Simulation summary

DFT-HSE06 gives MnB4 (manganese boride) (space group Immm, no. 71) (120° spin spiral) (remark: doubtful: it includes the strain energy of another functional's geometry) an energy difference ΔE with respect to the FM-initialised solution of -19.24 meV per Mn atom.
DFT-r2SCAN predicts that CaMnRuSi2 (calcium manganese ruthenium silicide) (space group I-4m2, no. 119) (uud spin arrangement) (remark: doubtful) has an energy difference ΔE with respect to the FM-initialised solution of 139.4 meV per Mn atom.
AM05 predicts that CMn2 (space group C2/m, no. 12) (90° spin spiral) (remark: doubtful: it includes the strain energy of another functional's geometry) has an energy difference ΔE with respect to the FM-initialised solution of 37.93 meV per Mn atom.
HISS gives MnCo2B4 (manganese cobalt boride) (space group Immm, no. 71) (uudd state) (remark: doubtful: it includes the strain energy of another functional's geometry) an energy difference ΔE with respect to the FM-initialised solution of -13.24 meV per Mn atom.
DFT-HSE06 predicts that intermetallic MnAl (space group Pm-3m, no. 221) (uudd state) (remark: doubtful: it includes the strain energy of another functional's geometry) has an energy difference ΔE with respect to the FM-initialised solution of 150.1 meV per Mn atom.
DFT (LDA) predicts that FeB-type MnB (space group Pnma) (spins up-up-down-down) (remark: doubtful: it includes the strain energy of another functional's geometry) has an energy difference ΔE with respect to the FM-initialised solution of 38.53 meV per Mn atom.
DFT-PBEsol predicts that MnHgTe2 (manganese mercury telluride) (space group R-3m, no. 166) (noncoplanar tetrahedral spin state) (remark: doubtful) has an energy difference ΔE with respect to the FM-initialised solution of 80.58 meV per Mn atom.
rVV10 gives MnSnSe4 (space group P2/m) (spins 90° spiral) (remark: doubtful) an energy difference ΔE with respect to the FM-initialised solution of 11.39 meV per Mn atom.
DFT-r2SCAN predicts that intermetallic TaMnRhPt (space group Pmmm, no. 47) (uud spin arrangement) (remark: doubtful) has an energy difference ΔE with respect to the FM-initialised solution of 156.7 meV per Mn atom.
DFT (LDA) gives MnRu2As (space group P4/mmm) (spins up-up-down) (remark: doubtful) an energy difference ΔE with respect to the FM-initialised solution of 34.25 meV per Mn atom.
SCAN+rVV10 predicts that ScMnAsO (space group P4/nmm, no. 129) (uudd state) (remark: doubtful: it includes the strain energy of another functional's geometry) has an energy difference ΔE with respect to the FM-initialised solution of -166.7 meV per Mn atom.
DFT (LDA) predicts that MnAlGe (manganese aluminum germanide) (space group Pmmn, no. 59) (up-down-up-down spin configuration) (remark: doubtful) has an energy difference ΔE with respect to the FM-initialised solution of 73.34 meV per Mn atom.
DFT-r2SCAN predicts that Ba2MnNiAs2N (space group P1, no. 1) (uud spin arrangement) (remark: doubtful) has an energy difference ΔE with respect to the FM-initialised solution of 114.2 meV per Mn atom.
DFT (LDA) gives intermetallic LiMnAu2 (space group Fm-3m, no. 225) (uudd state) (remark: doubtful) an energy difference ΔE with respect to the FM-initialised solution of 19.42 meV per Mn atom.
DFT-r2SCAN predicts that intermetallic Cu2MnGa (space group Fm-3m, no. 225) (uudd state) (remark: doubtful) has an energy difference ΔE with respect to the FM-initialised solution of 74.58 meV per Mn atom.
SCAN0 predicts that Ba2PbMnO6 (barium lead manganese oxide) (space group P-3m1, no. 164) (uud spin arrangement) (remark: doubtful) has an energy difference ΔE with respect to the FM-initialised solution of -7.499 meV per Mn atom.